First-principles data

compound	system	method	mean d(Co–O_CO) [Å]	mean cobalt–oxygen distance for inner-sphere water ligands [Å]	count of donated hydrogen bonds to outer-sphere water	no. of H-bonds accepted from outer H₂O
aqueous species Co(C5HF6O2)(H2O)4⁺	octahedral, quartet, ligand bound by 2 carbonyl O; ligand, in any protonation state: hexafluoroacetylacetonate	B3LYP-D4/C-PCM with 12 explicit outer waters	2.093	2.133	7	4